Calculated properties

When interstitial O near the interface of amorphous HfO2 on amorphous InGaZn4O7 (0.5 Å into the amorphous InGaZn4O7 from interface 1, bonded to 2 O at charge +2, bonded to 2 Hf + 1 Zn at charge -2) is calculated with DFT-HSE06 (remark: one site in one model; includes a wider rearrangement of the stack; the defect moves or rebonds away from this site; this method missed its lab check), the (0/-2) charge transition level above the a-InGaZn₄O₇ VBM is 1.95 eV, the conduction band minimum of amorphous InGaZn₄O₇ minus the (0/-2) charge transition level is 0.52 eV, the (0/-2) charge transition level above the a-HfO₂ VBM is 1.69 eV and the conduction band minimum of amorphous HfO₂ minus the (0/-2) charge transition level is 3.87 eV.